Formula & Symmetry & Case & Theory & Remark & Result \\
\hline
SrAu$_2$SiSe$_4$ & No. 23 & (100) surface, film thickness 13.1 Å & r2SCAN+D4 & - & electron affinity 3.63 eV \\
Hf$_4$MoGe$_3$ & No. 140 & (101) surface, film thickness 11.7 Å & DFT (r2SCAN) & - & mean distance to the nearest neighbour 2.688 Å; distance between the film's outermost nuclei 10.53 Å; shortest distance between two atoms 2.527 Å \\
IrNiCuAl & - & (110)-oriented slab, thickness: approx. 8 Å & DFT (PBEsol) & - & work function 4.96 eV \\
Ti$_5$V$_7$ & No. 164 & - & PET-OMat-S (machine-learned potential) & - & shear modulus (Hill average) 14.40 GPa; Young's modulus (Hill average) 41.59 GPa; elastic constant C11 152.9 GPa; elastic constant C12 107.4 GPa; elastic constant C13 109.4 GPa; elastic constant C33 149.6 GPa \\
TaMoIr$_2$Co$_4$ & No. 38 & neutral iridium-on-molybdenum antisite defect, calculated in a cell of 32 atoms & DFT (r2SCAN) & - & density of states within about 0.4 eV of the Fermi level 0.681 states/eV per atom; spin polarisation near the Fermi level -20.54 %; net spin moment of the cell 15.66 μB; largest spin moment on one atom 1.437 μB \\
Y$_6$As$_2$PS$_3$ & No. 2 & bromine-for-sulfur substitution (site 2 of 2), 1 in every 9 substituted & mBEEF & doubtful: it includes the strain energy of another functional's geometry & substitution energy 2.16 eV \\
CaY$_2$Zn$_2$ & No. 127 & (100) surface, film thickness 12.3 Å & PET-OMAD-S (machine-learned potential) & - & surface energy 0.91 J/m2 \\
kesterite Cu2ZnSnSe4 & I-4 & Ir substituting for Sn, 12.5% Ir & DFT (r2SCAN) & doubtful: the moment doesn't fit the electron count, so bands are partly filled on this k-mesh & net spin moment of the cell 0.500 μB; largest spin moment on one atom 0.226 μB \\